Q: What does harmonic transition-state theory on optB88-vdW//rev-vdW-DF2 give for the reaction SiH3Cl* → SiH2Cl* + H* on Ru/Si-terminated CsCl-type RuSi(110) precovered with 2.1 tmm per nm² (0.97 nm² cell, tmm: trimethylenemethane) (remark: the same calculation in rev-vdW-DF2 missed its lab check on clean surfaces' barriers; it may split as it lands)?
A: The log10(k_1/s⁻¹), forward step, T = 200 °C is 10.8, the log10(k_1/s⁻¹), forward step, T = 300 °C is 11.3 and the log10(k_1/s⁻¹), forward step, T = 400 °C is 11.6.

Task: estimate the r²SCAN on HSE06 geometries result for the lanthanum-carbon pair (LaAl–CO) in corundum (Al2O3) (charge +1, spin 1/2, about C1 symmetry, nucleus: Al with 6 O at 1.83 to 2.03 Å, 2.53 Å from the atom with the most spin) (remark: this charge is never the stable one; the isotropic part lacks core polarization).
Answer: isotropic ²⁷Al HFCC 17.6 MHz and ²⁷Al anisotropic hyperfine constant b (A∥ = a + 2b) 1.42 MHz

Q: What does PBEsol on HSE06 geometries give for the nitrogen-carbon pair (NO–CO) in Hf1 O4 Zr1 [#7] (polar orthorhombic phase, Hf and Zr in alternate (001) planes, charge 0, spin 1/2, on the O site with 2 Hf and 2 Zr at a mean 2.19 Å and the O site with 2 Hf and 2 Zr at a mean 2.19 Å, about C1 symmetry, nucleus: Hf with 6 O at 2.02 to 2.22 Å and 1 N at 2.41 Å, 3.63 Å from the atom with the most spin) (remark: the isotropic part lacks core polarization)?
A: The Hf-177 isotropic HFCC is 37.3 MHz and the axial part (A∥ − A_iso)/2 of the ¹⁷⁷Hf hyperfine tensor is 2.19 MHz.

Q: What does r²SCAN ΔSCF on r²SCAN+rVV10 geometries give for a surface O atom (bonded to Hf, and to Sb of the adsorbate; accepting an H bond from O; level with the adsorbate-free surface's top heavy atom) beside the adsorbed product of the step O-H* + Sb(NMe2)3 → O-Sb(NMe2)2* + HNMe2 on hydroxyl-covered monoclinic HfO2(-111) with OH densities of 2.3 nm⁻² (terminal) and 2.3 nm⁻² (bridging) (adsorption density 0.76 nm⁻²) (remark: its lab check passed, but had no case like this; the product may have lower forms)?
A: The initial-state O 1s chemical shift referenced to the substrate signal is 0.15 eV.